Na2Cr2SiS6 (space group C2/m, #12)
functional: DFT-r2SCAN
Bader partial charge averaged over Na sites: 0.86 e
Bader partial charge averaged over Cr sites: 1.42 e
Bader partial charge averaged over Si sites: 2.49 e
Bader partial charge averaged over S sites: -1.17 e

Sr6Sb2ON (space group Fm-3m, #225)
functional: r2SCAN+rVV10
Bader partial charge averaged over Sr sites: 1.33 e
Bader partial charge averaged over Sb sites: -2.21 e
Bader partial charge averaged over O sites: -1.56 e
Bader partial charge averaged over N sites: -2.01 e

Pd7Sn3 (space group C2/m, #12)
functional: DFT-r2SCAN
Bader partial charge averaged over Pd sites: -0.34 e
Bader partial charge averaged over Sn sites: 0.79 e

CaLa2F8 (space group C2/m, #12)
functional: DFT-r2SCAN
Bader partial charge averaged over Ca sites: 1.72 e
Bader partial charge averaged over La sites: 2.39 e
Bader partial charge averaged over F sites: -0.81 e

NbNi9Sb2 (space group P4/mmm, #123)
functional: DFT-r2SCAN
Bader partial charge averaged over Nb sites: 1.28 e
Bader partial charge averaged over Ni sites: -0.19 e
Bader partial charge averaged over Sb sites: 0.24 e

Ta8Tc (space group I4/mmm, #139)
functional: DFT-r2SCAN
Bader partial charge averaged over Ta sites: 0.14 e
Bader partial charge averaged over Tc sites: -1.12 e

Fr2LiCmBr6 (space group Fm-3m, #225)
functional: r2SCAN+rVV10
Bader partial charge averaged over Fr sites: 0.87 e
Bader partial charge averaged over Li sites: 0.91 e
average Bader charge of Cm: 1.92 e
Bader partial charge averaged over Br sites: -0.76 e

TaPt9In2 (space group P4/mmm, #123)
functional: DFT-r2SCAN
Bader partial charge averaged over Ta sites: 1.90 e
Bader partial charge averaged over Pt sites: -0.46 e
Bader partial charge averaged over In sites: 1.11 e

Mg2IrZn (space group Cmcm, #63)
functional: DFT-r2SCAN
Bader partial charge averaged over Mg sites: 1.56 e
Bader partial charge averaged over Ir sites: -2.93 e
Bader partial charge averaged over Zn sites: -0.19 e

Zr3CoGa5 (space group P-62m, #189)
functional: DFT-r2SCAN
Bader partial charge averaged over Zr sites: 1.42 e
Bader partial charge averaged over Co sites: -0.92 e
Bader partial charge averaged over Ga sites: -0.67 e

La2NiRh3Si4 (space group P-4m2, #115)
functional: DFT-r2SCAN
Bader partial charge averaged over La sites: 1.57 e
Bader partial charge averaged over Ni sites: -0.33 e
Bader partial charge averaged over Rh sites: -1.26 e
Bader partial charge averaged over Si sites: 0.24 e

MnRhSnO6 (space group P42nm)
functional: r2SCAN+U
Bader partial charge averaged over Mn sites: 2.05 e
Bader partial charge averaged over Rh sites: 1.72 e
Bader partial charge averaged over Sn sites: 2.62 e
Bader partial charge averaged over O sites: -1.07 e

MnPt15In4 (space group P4/mmm, #123)
functional: DFT-r2SCAN
Bader partial charge averaged over Mn sites: 1.13 e
Bader partial charge averaged over Pt sites: -0.38 e
Bader partial charge averaged over In sites: 1.15 e

TaNiPt4 (space group Cmmm, #65)
functional: DFT-r2SCAN
Bader partial charge averaged over Ta sites: 1.84 e
Bader partial charge averaged over Ni sites: 0.11 e
Bader partial charge averaged over Pt sites: -0.49 e

SbF5 (space group C2/c)
functional: r2SCAN+rVV10
Bader partial charge averaged over Sb sites: 3.38 e
Bader partial charge averaged over F sites: -0.68 e

Ta3VSe8 (space group R-3m, #166)
functional: r2SCAN+rVV10
Bader partial charge averaged over Ta sites: 1.79 e
Bader partial charge averaged over V sites: 1.32 e
Bader partial charge averaged over Se sites: -0.84 e

C18H26N4NiO4 (space group P-1)
functional: r2SCAN+rVV10
Bader partial charge averaged over N sites: -1.30 e
Bader partial charge averaged over H sites: 0.06 e
Bader partial charge averaged over Ni sites: 1.26 e
Bader partial charge averaged over C sites: 0.41 e
Bader partial charge averaged over O sites: -1.25 e

KHSiO3 (space group Cmce, #64)
functional: DFT-r2SCAN
Bader partial charge averaged over K sites: 0.88 e
Bader partial charge averaged over H sites: 0.65 e
Bader partial charge averaged over Si sites: 3.32 e
Bader partial charge averaged over O sites: -1.62 e

Sr2Ir (space group Fm-3m)
functional: DFT-r2SCAN
Bader partial charge averaged over Sr sites: 1.18 e
Bader partial charge averaged over Ir sites: -2.36 e

Ba3YRh2O9 (space group P-3m1, #164)
functional: DFT-r2SCAN
Bader partial charge averaged over Ba sites: 1.59 e
Bader partial charge averaged over Y sites: 2.17 e
Bader partial charge averaged over Rh sites: 1.72 e
Bader partial charge averaged over O sites: -1.15 e

Au3SbS3 (space group R3c, #161)
functional: DFT-r2SCAN
Bader partial charge averaged over Au sites: 0.14 e
Bader partial charge averaged over Sb sites: 1.17 e
Bader partial charge averaged over S sites: -0.53 e

FrYbMnSe3 (space group Cmcm, #63)
functional: r2SCAN+rVV10
Bader partial charge averaged over Fr sites: 0.81 e
Bader partial charge averaged over Yb sites: 1.72 e
Bader partial charge averaged over Mn sites: 1.06 e
Bader partial charge averaged over Se sites: -1.20 e

HfRhPdGa (space group I-4m2, #119)
functional: DFT-r2SCAN
Bader partial charge averaged over Hf sites: 1.71 e
Bader partial charge averaged over Rh sites: -0.99 e
Bader partial charge averaged over Pd sites: -0.82 e
Bader partial charge averaged over Ga sites: 0.10 e

Sr2PtIn2 (space group C2/m)
functional: DFT-r2SCAN
Bader partial charge averaged over Sr sites: 1.34 e
Bader partial charge averaged over Pt sites: -1.62 e
Bader partial charge averaged over In sites: -0.53 e